When Rh₂Cu₂Zn₃ (space group R-3m) is calculated with r2SCAN meta-GGA, the L* value is 80, the a* is -1, the b* (CIELAB color) is 4 and the CIELAB chroma C* is 4.